Calculated properties

Compound & Symmetry & Method & Remark & Highest optical phonon frequency at Γ [cm^-1] \\
\hline
tetragonal YPdAuAg & I-4m2 & PBEsol & without LO-TO splitting & 187 \\
rhombohedral ordered K0.5Na0.5HgBr3 & R-3 & PET-MAD-S 1.6 (machine-learned potential) & without LO-TO splitting & 171 \\
InAl4PSb4 & I-4 & PBEsol & without LO-TO splitting & 386 \\
hexagonal Hf3N & P6322 & PBEsol & without LO-TO splitting & 538 \\
tetragonal Ru3PtGeSi3 & P4mm & PBEsol & without LO-TO splitting & 428 \\
monoclinic V2Sn3Se10 & C2/m & rVV10 & without LO-TO splitting & 225 \\
monoclinic Pd6AuSb2 & C2/m & PET-OMat-S (machine-learned potential) & without LO-TO splitting & 185 \\
tetragonal La8Zn & I4/mmm & PBEsol & without LO-TO splitting & 95 \\
rhombohedral Li3CuCl4 & R3m & PBEsol & without LO-TO splitting & 413 \\
tetragonal ordered MgS0.2Te0.8 & I-4m2 & PET-MAD-S 1.6+D3(BJ) (machine-learned potential) & without LO-TO splitting & 334 \\
rhombohedral ZnSn2Bi & R3m & PET-MAD-S 1.6 (machine-learned potential) & without LO-TO splitting & 147 \\
AgCu3Al2 & P3m1 & PET-OMAD-S (machine-learned potential) & without LO-TO splitting & 305 \\